Ga$_{3}$RhBa$_{2}$ (P6$_{3}$/mmc, hexagonal) / r2SCAN / V$_{zz}$(Ba) 4.45 ×10²¹ V/m² / EFG asymmetry (Ba) 0.00 / absolute value of the nuclear quadrupole coupling constant of barium 25.4 MHz / highest nuclear quadrupole resonance frequency of barium 12.7 MHz / V$_{zz}$(Rh) -5.94 ×10²¹ V/m² / EFG asymmetry (Rh) 0.00
AgYCa$_{2}$Te$_{4}$ (P2/m, monoclinic) / r²SCAN shifted to the HSE06 gap + SOC / refractive index at 589 nm in a direction 45° from the a axis 3.07 / real part of the refractive index for E ∥ b at 589 nm 3.10 / n at 589 nm along the indicatrix axis 26° from the crystallographic c axis 3.19
FeNa$_{2}$S$_{2}$ (Ibam, orthorhombic) / r2SCAN / DOS effective mass m$_{d}$* of the conduction band 8.5 mₑ / N$_{C}$ (300 K) 6.2e+20 per cm³ / E(next same-spin CB) − E(lowest CB) 0.00 eV / effective mass (holes) 6.7 mₑ / m$_{dh}$* 12 mₑ / 300 K effective density of valence-band states N$_{V}$ 1e+21 per cm³
GaGeCl (Cmcm, orthorhombic) / HSE06 / computed band gap E$_{g}$ 1.05 eV
SnBiKI$_{6}$ (P312, trigonal) / r²SCAN+rVV10 shifted to the HSE06 gap / long-wavelength index of refraction 2.33 / high-frequency dielectric constant 5.42 / refractive index at a wavelength of 589 nm 2.54 / long-wavelength Δn 0.030 / double refraction for 589 nm light 0.058 / direct-transition absorption onset at α = 1 × 10⁴ cm⁻¹ 2.76 eV
C$_{17}$H$_{19}$IrOS (P$\bar{1}$, triclinic) / r²SCAN+rVV10 / m$_{e}$* 22.00 mₑ
Mn$_{2}$K$_{3}$Cl$_{2}$F$_{5}$ (I4/mmm, tetragonal) / HSE06 / computed band gap E$_{g}$ 5.44 eV
BeAgCl$_{3}$ (P2$_{1}$/c, monoclinic) / r²SCAN+rVV10 / average Bader volume of Ag 21.4 Å^3 / average Bader volume of Be 1.8 Å^3 / average Bader volume of Cl 29.2 Å^3